Simulation summary

With r2SCAN+rVV10, we obtain for LiBiMgCl6 [R3, no. 146] (remark: or more) an electron mass in the heaviest direction of 50 mₑ.